{"formula": "LaAs2", "sg": "Cmmm", "xc": "r²SCAN", "electronic DOS in a window of about ±0.2 eV centered on the Fermi energy [states/eV per atom]": 0.311}
{"formula": "tetragonal C5TaTi4", "sg": "I4/m, tetragonal", "case": "pressurized to 10 GPa", "xc": "WC", "calculated energy gap [eV]": 0.00}
{"formula": "hexagonal AlC2OTi4", "sg": "P-6m2, hexagonal", "xc": "PBEsol", "remark": "without LO-TO splitting", "ω_max(Γ) [cm^-1]": 690}
{"formula": "tetragonal Al2SSe2", "sg": "I4_1md, tetragonal", "case": "pressurized to 2 GPa", "xc": "TM", "electron effective mass [mₑ]": 0.37}
{"formula": "trigonal Ag2CoCuIn2", "sg": "P3m1, trigonal", "xc": "r²SCAN", "ρ_calc [g/cc]": 9.317, "mean nearest-neighbour (NN) spacing [Å]": 2.752, "a-axis length [Å]": 4.558, "lattice parameter c [Å]": 5.625, "mean Co-site bond distance (CN = 14) [Å]": 2.975}
{"formula": "orthorhombic Nb5Sn", "sg": "Cmmm, orthorhombic", "xc": "PET-MAD-S 1.6 (machine-learned potential)", "Hill-averaged shear modulus GH [GPa]": 39.23, "Young's modulus E in the Hill approximation [GPa]": 107.9, "Poisson's ratio νH in the Hill approximation": 0.375, "longitudinal wave velocity of the polycrystalline aggregate [km s⁻¹]": 4.755, "transverse wave speed cT in a polycrystalline solid [km s⁻¹]": 2.127, "ΘD (elastic) [K]": 269.6}
{"formula": "hexagonal AuCuIn2", "sg": "P-6m2, hexagonal", "xc": "PBEsol", "enthalpy of formation [eV per atom]": 0.04}
{"formula": "monoclinic Ga3Mg2Ni2", "sg": "C2/m, monoclinic", "xc": "r²SCAN", "volume per atom [A^3/atom]": 15.2}
{"formula": "cubic ordered MnRu2Sb0.25As0.75", "sg": "Pm-3m, cubic", "case": "-0.75% strain applied along the [001] axis", "xc": "BEEF-vdW", "volume per atom [A^3/atom]": 14.2}
{"formula": "Ni8Li3ZnGe4", "sg": "I4/mmm", "xc": "r²SCAN", "remark": "without LO-TO splitting", "ω_max(Γ) [cm^-1]": 515}
{"formula": "CoPd2", "sg": "Immm", "case": "+2.25% biaxial strain in the (001) plane", "xc": "MS-B86bl", "total magnetic moment per atom [μB/atom]": 0.90}
{"formula": "RbFeGaF6", "sg": "P312", "case": "+1.2% shear strain between [0001] and [1-100]", "xc": "PBEsol+DMFT", "highest long-lived on-site d-electron moment in the paramagnetic (PM) phase [μ_B]": 3.925, "maximum equal-time d-shell moment [μ_B]": 3.934}
{"formula": "orthorhombic CoIrNiTa", "sg": "Pmmm, orthorhombic", "xc": "PET-OMat-S (machine-learned potential)", "frequency of the lowest Γ-point optical mode (negative values denote imaginary frequencies) [cm^-1]": 119.8}
{"formula": "orthorhombic Br7KMn2", "sg": "Cmmm, orthorhombic", "xc": "r2SCAN+rVV10", "remark": "not the ground state; doubtful: it includes the strain energy of another functional's geometry", "enthalpy of formation [eV per atom]": -1.26}
{"formula": "orthorhombic AlPt3", "sg": "Pmmn, orthorhombic", "xc": "vdW-DF", "electronic DOS in a window of about ±0.2 eV centered on the Fermi energy [states/eV per atom]": 0.818}
{"formula": "Ag3GeF7", "sg": "R3m", "case": "+3% uniaxial strain along [11-20], other dimensions held", "xc": "PBEsol", "electron effective mass [mₑ]": 0.44}